- Y3Cu2 [Cmmm]: PBEsol (remark: without LO-TO splitting) maximum zone-center phonon frequency (no LO-TO splitting) 184 cm^-1
- ordered Hg0.5Zn0.5Te [C222], neutral Te antisite on the Zn site (site 2 of 2), vs. pure elements, 24 atoms/cell: PET-OMAD-S (machine-learned potential) E_form 2.16 eV